Calculated properties

[r2SCAN+rVV10] C12H12N2O5SZn in P-1: H–O nearest-neighbor distance = 0.96 Å, H–C nearest-neighbor distance = 1.08 Å, N–C nearest-neighbor distance = 1.33 Å, shortest C–C distance = 1.36 Å, O–S nearest-neighbor distance = 1.54 Å, Zn–O nearest-neighbor distance = 1.99 Å
[r2SCAN+rVV10] trigonal C6H10O3 in P3_2, no. 145: H–O nearest-neighbor distance = 0.98 Å, C–H nearest-neighbor distance = 1.09 Å, C–O nearest-neighbor distance = 1.21 Å, shortest C–C distance = 1.51 Å
[r2SCAN] tetragonal Ag3Zn4 in I4/mmm, no. 139: shortest Zn–Zn distance = 2.64 Å, Ag–Zn nearest-neighbor distance = 2.75 Å
[r2SCAN] La4PtGa12 in Im-3m: Pt–Ga nearest-neighbor distance = 2.65 Å, shortest Ga–Ga distance = 2.85 Å, La–Ga nearest-neighbor distance = 3.14 Å
[r2SCAN] Y2Pt2Ge in C2/c: Pt–Ge nearest-neighbor distance = 2.61 Å, Y–Pt nearest-neighbor distance = 2.99 Å
[r2SCAN+rVV10] monoclinic Ta2Se9 in C2/c, no. 15: shortest Se–Se distance = 2.33 Å, Ta–Se nearest-neighbor distance = 2.63 Å
[r2SCAN] Hf3NbFe4 in P4/mmm: Nb–Fe nearest-neighbor distance = 2.65 Å, Hf–Fe nearest-neighbor distance = 2.70 Å
[r2SCAN+U] triclinic CaCr2(PO4)2 in P-1, no. 2: P–O nearest-neighbor distance = 1.50 Å, Cr–O nearest-neighbor distance = 2.00 Å, Ca–O nearest-neighbor distance = 2.27 Å